Simulation summary

Task: estimate the r2SCAN+rVV10 result for a (110)-oriented surface of thallium gallium selenide (I4/mcm, #140) (remark: may be polar).
Answer: surface energy 0.74 J/m²